DFT results

clean RuAl(110) surface, Co atom (in C10H9Co2O4; bonded to 4 C and Co, and to 2 Al and 2 Ru of the surface) of reacted dicobalt hexacarbonyl tert-butylacetylene (split into C10H9Co2O4 (on Al and Ru), 2 × CO (on Ru) and H (on Ru)), adsorption density 1.00 nm⁻²; r2SCAN+rVV10 (remark: other products may be lower); maximum Co–Ru bond distance to the substrate: 3.07 Å; height above the topmost non-hydrogen atom of the adsorbate-free surface: 2.0 Å